DFT results

[DFT-HSE06] argutite (GeO2), Mn atom occupying a Ge lattice site (Mn_{Ge}): closest manganese–oxygen distance, charge state 0 = 1.88 Å, off-centre displacement of the Mn atom at charge 0 = 0.00 Å, closest manganese–oxygen distance, charge state -1 = 1.92 Å, off-centre displacement of the Mn atom at charge -1 = 0.00 Å
[DFT-HSE06] MgZnO2 (Pmc21), Mn on Zn's site, an ordered alloy: closest manganese–oxygen distance, charge state +2 = 1.77 Å, off-centre displacement of the Mn atom at charge +2 = 0.05 Å, closest manganese–oxygen distance, charge state +1 = 1.83 Å, off-centre displacement of the Mn atom at charge +1 = 0.04 Å, closest manganese–oxygen distance, charge state 0 = 2.03 Å, off-centre displacement of the Mn atom at charge 0 = 0.02 Å